PBEsol predicts that Nb on the Ti site (Nb_Ti) in Al4Ni2TiZn (space group I4/mmm) (sublattice concentration 1/4) (remark: doubtful: it relaxed to a cell whose proportions differ from the given one's by over 8%) has a DOS near EF (about ±0.4 eV) of 0.389 states/eV per atom.

MACE-MPA-0 (machine-learned potential) gives the (100) Al5Pd2Zr surface (space group I4/mmm) (8.2 Å thick) a surface energy γ of 1.5 J/m².

HSEsol predicts that Ru on the Mn site (Ru_Mn) in Ba2CaMnO6 (space group Fm-3m) (sublattice concentration 1/4) has a total magnetization of the cell of 6.483 μ_B and a max. atomic spin moment ms of 2.253 μ_B.

PBEsol predicts that Mg2Zn4Se4TeS (space group Cm) has a bulk elastic modulus of 58 GPa.

BLYP gives Ti6C3S2 (space group C2/m) a ΔHf of -1.2 eV/atom.

r2SCAN predicts that CuPtSrZn (space group R3m) has a cell length a of 4.348 Å and a c lattice constant of 15.71 Å.

r2SCAN predicts that the (11-20) Co3Ni2 surface (space group R-3m) (3.7 Å thick) has a calculated bandgap of 0.0 eV.

HISS+SOC predicts that the (110) ordered LaIn0.5Ga0.5 surface (space group P4/mmm) (8.0 Å thick) has an E_vac − EF of 3.5 eV.

HSE06 gives a film, in (110) orientation, of HfInPd2 (t ≈ 10 Å, outermost In atoms replaced with Sn) a DOS near EF (about ±0.2 eV) of 0.388 states/eV per atom.

AM05 predicts that As4Cd2Ge (space group Pnma) (remark: doubtful: it includes the strain energy of another functional's geometry) has a ΔHf of -0.1 eV/atom.

GAM predicts that Pt substituting for Au (next to 10 Ag and 2 Au) in Au3Ag7 (space group P-1) (1 in 9) (remark: doubtful: it includes the strain energy of another functional's geometry) has an energy of substitution of 0.1 eV.

HSE06 gives a neutral Zn-on-Hg antisite (site 1 of 2) in CdHgZnTe3 (space group P3m1) (36-atom cell) a calculated largest spacing between adjacent energy levels near the Fermi level of 0.957 eV and a calculated gap between the highest occupied and lowest unoccupied levels of 0.957 eV.